Calculated properties

According to DD-RSH-CAM, the point defect Au$_\text{i}$ in Te-I (remark: a lower state may be missing; a further charge may be stable; this method missed its lab check) has a most positive stable charge state of 1 e and a minimum stable charge state of 0.00 e.
At the DD-RSH-CAM level, the point defect Hf$_\text{Pb}$ in galena (PbS) in Fm$\bar{3}$m (remark: a further charge may be stable; this method missed its lab check) shows a most positive stable charge state of 2 e and a minimum stable charge state of 0.00 e.
According to HSE, the point defect Li$_\text{i}$ in 2H-MoTe$_2$ (remark: a lower state may be missing; this method missed its lab check) has a most positive stable charge state of 1 e and a minimum stable charge state of 0.00 e.
According to HSE, the point defect Mn$_\text{Zn}$ in orthorhombic Mg1 O2 Zn1 in Pmc2$_1$ (ordered alloy) (remark: this method missed its lab check) has a most positive stable charge state of 2 e and a minimum stable charge state of 0.00 e.
At the r2SCAN with HSE06 band edges level, the point defect Pd$_\text{i}$ in ferroelectric LiTaO$_3$ (remark: a further charge may be stable; a lower state may be missing; the guest may have taken a host atom's site) shows a most positive stable charge state of 4 e and a minimum stable charge state of 0.00 e.
At the HSE level, the point defect Li$_\text{i}$ in zinc blende CdS (remark: a lower state may be missing; this method missed its lab check) shows a most positive stable charge state of 1 e and a minimum stable charge state of 0.00 e.
According to r2SCAN with HSE06 band edges, the point defect Ta$_\text{Ba}$ in rhombohedral BaTiO$_3$ (remark: a further charge may be stable) has a most positive stable charge state of 3 e and a minimum stable charge state of 1 e.
At the HSE level, the point defect Mn$_\text{In}$ in cubic Al3 In1 P4 in P$\bar{4}$3m (ordered alloy) (remark: this method missed its lab check) shows a most positive stable charge state of 1 e and a minimum stable charge state of -1 e.
At the r2SCAN with HSE06 band edges level, Ni on Dy's site in Dy2O3 in Ia-3 (on the 8a site with 6 O neighbours at a mean 2.28 Å) (remark: a further charge may be stable; this method missed its lab check) shows a most positive stable charge state of 1 e and a minimum stable charge state of -3 e.
At the HSE level, the point defect Sn$_\text{Mg}$ in cubic Mg1 Se4 Zn3 in P$\bar{4}$3m (ordered alloy) (remark: a further charge may be stable) shows a most positive stable charge state of 2 e and a minimum stable charge state of 0.00 e.
According to HSE, the point defect Zn$_\text{i}$ in cubic Al3 Ga1 P4 in P$\bar{4}$3m (ordered alloy) (remark: a further charge may be stable; a lower state may be missing; this method missed its lab check) has a most positive stable charge state of 2 e.
At the DD-RSH-CAM level, Sr on Zn's site in Zn2SnO4 in P4122 (on the 4c site with 4 O neighbours at a mean 1.99 Å) shows a most positive stable charge state of 1 e and a minimum stable charge state of 0.00 e.
At the HSE level, Si on Zn's site in Zn4SeS3 in P-43m (an ordered alloy) shows a most positive stable charge state of 2 e and a minimum stable charge state of 0.00 e.
According to HSE, the point defect Rh$_\text{Al}$ in cubic Al1 Ga3 P4 in P$\bar{4}$3m (ordered alloy) (remark: a charge may not be stable) has a most positive stable charge state of 2 e and a minimum stable charge state of -2 e.
According to DD-RSH-CAM, the point defect Pd$_\text{i}$ in monoclinic Al7 In1 N8 in Cm (ordered alloy) (remark: a lower state may be missing; a further charge may be stable; a charge may not be stable; this method missed its lab check) has a most positive stable charge state of 4 e.
According to DD-RSH-CAM, the point defect C$_\text{Hf}$ in 1T-HfS$_2$ in P$\bar{3}$m1 has a most positive stable charge state of 2 e and a minimum stable charge state of -2 e.
At the HSE level, the point defect Na$_\text{i}$ in alpha-NbO$_2$ (remark: a lower state may be missing; this method missed its lab check) shows a most positive stable charge state of 1 e and a minimum stable charge state of 0.00 e.
At the DD-RSH-CAM level, interstitial Au in 3C-SiC in F-43m (remark: a lower state may be missing; a charge may not be stable; the guest may have taken a host atom's site; this method missed its lab check) shows a most positive stable charge state of 3 e.
According to HSE, the point defect Au$_\text{Pb}$ in orthorhombic PbZrO$_3$ (4h Wyckoff site, 8 O neighbours, mean distance 2.73 Å) has a most positive stable charge state of 3 e and a minimum stable charge state of -3 e.
According to HSE, La on Sc's site in cubic Sc2O3 in Ia-3 (on the 8a site with 6 O neighbours at a mean 2.12 Å) (remark: the carriers may be the host's own; a charge may not be stable) has a most positive stable charge state of 2 e.
According to HSE, interstitial Ta in InAlP2 in P-4m2 (remark: a lower state may be missing; a charge may not be stable; a further charge may be stable; this method missed its lab check) has a most positive stable charge state of 4 e and a minimum stable charge state of -1 e.
According to DD-RSH-CAM, the point defect Ti$_\text{i}$ in tetragonal GeO$_2$ (remark: a lower state may be missing; a further charge may be stable; this method missed its lab check) has a most positive stable charge state of 4 e and a minimum stable charge state of 0.00 e.
At the HSE level, the point defect Ag$_\text{Sr}$ in cubic SrTiO$_3$ in Pm$\bar{3}$m (remark: a further charge may be stable) shows a most positive stable charge state of 3 e and a minimum stable charge state of -1 e.
According to HSE, Pt on Nb's site in B-Nb2O5 in C2/c (remark: a further charge may be stable) has a most positive stable charge state of 2 e.
According to HSE, O on As's site in luzonite Ga3AlAs4 in P-43m (an ordered alloy) (remark: a further charge may be stable; this method missed its lab check) has a most positive stable charge state of 1 e and a minimum stable charge state of -1 e.
According to DD-RSH-CAM, the point defect Y$_\text{Si}$ in orthorhombic C1 N4 Si2 in Aea2 (remark: this method missed its lab check) has a most positive stable charge state of 3 e and a minimum stable charge state of -1 e.
According to HSE, Y on Ge's site in Ge4Se3S in P-1 (an ordered alloy, on the 2i site with 1 S + 2 Se neighbours at a mean 2.53 Å) (remark: a further charge may be stable; this method missed its lab check) has a most positive stable charge state of 1 e and a minimum stable charge state of 0.00 e.
At the r2SCAN with HSE06 band edges level, the point defect Br$_\text{O}$ in MgAl$_2$O$_4$ spinel (remark: the carriers may be the host's own; a charge may not be stable; a further charge may be stable; this method missed its lab check) shows a most positive stable charge state of 2 e.
At the DD-RSH-CAM level, the point defect Be$_\text{In}$ in cubic Al1 As4 In3 in P$\bar{4}$3m (ordered alloy) (remark: this method missed its lab check) shows a most positive stable charge state of 0.00 e and a minimum stable charge state of -1 e.
At the DD-RSH-CAM level, the point defect Bi$_\text{Zn}$ in zinc blende ZnS in F$\bar{4}$3m (remark: a further charge may be stable) shows a most positive stable charge state of 1 e and a minimum stable charge state of -1 e.
According to r2SCAN with HSE06 band edges, Re on Y's site in rhombohedral YOF in R-3m (remark: the carriers may be the host's own; a charge may not be stable; a further charge may be stable) has a most positive stable charge state of 4 e.
At the DD-RSH-CAM level, the point defect Sc$_\text{Zr}$ in Hf1 O4 Zr1 in P$\bar{1}$ (ordered alloy) (remark: a further charge may be stable; this method missed its lab check) shows a most positive stable charge state of 2 e and a minimum stable charge state of -1 e.